DFT results

compound	system	functional	remark	result
amorphous Ga-Zn oxide (Ga:Zn = 5:1)	O atom (bonded to 3 Ga and 1 Zn at 1.83 to 2.24 Å), defect-free, quenched sample 1	HSE06 on r²SCAN geometries	such values missed their lab check; a learned potential made the glass; the sign means little, as η is near 1	¹⁷O quadrupole coupling C_Q (eQV_zz/h) -4.20 MHz
amorphous In-Zn oxide (In:Zn = 1:1)	O atom (bonded to 3 Zn; 3.59 Å from the defect) at an O vacancy (charge +2; the missing O was bonded to 2 In and 1 Zn; nearest metals In at 2.0 Å, In at 2.1 Å, Zn at 2.8 Å, Zn at 3.3 Å and Zn at 3.5 Å)	LAK on r²SCAN geometries	such values missed their lab check; a learned potential made the glass	¹⁷O quadrupole coupling C_Q (eQV_zz/h) 3.77 MHz
amorphous indium-gallium oxide (1:1 In:Ga)	O atom (bonded to 1 In and 2 Ga; 3.31 Å from the defect) at an O vacancy (charge +2; the missing O was bonded to 1 In and 2 Ga; nearest metals Ga at 1.7 Å, Ga at 1.8 Å, In at 2.1 Å, Ga at 3.0 Å and Ga at 3.2 Å)	LAK on r²SCAN geometries	such values missed their lab check; a learned potential made the glass	¹⁷O quadrupole coupling C_Q (eQV_zz/h) 5.20 MHz
low-density a-InGaZnO4 (ρ = 5.53 g/cm³)	O atom (bonded to 2 Ga and 1 Zn at 1.86 to 1.94 Å), defect-free, quenched sample 5	r2SCAN	such values missed their lab check; a learned potential made the glass	¹⁷O quadrupole coupling C_Q (eQV_zz/h) 5.74 MHz; EFG asymmetry parameter η 0.19